With r²SCAN, we obtain for MgCd3S4 (P-43m) a powder SHG coefficient of 7.92 pm/V, a max. d_SHG (all polarizations parallel) of 10.8 pm/V, a refraction index of 2.224 and a Miller δ of 0.129 pm/V.
Calculations on YbMoO₄Cl (P1̄) (absolute temperature 600 K) with r²SCAN yield a κL ∥ a (within one 100 nm grain) of 1.2 W m-1 K-1, a b-axis lattice thermal conductivity of a single 100 nm grain of 1.3 W m-1 K-1 and a κL ∥ c (within one 100 nm grain) of 1.2 W m-1 K-1.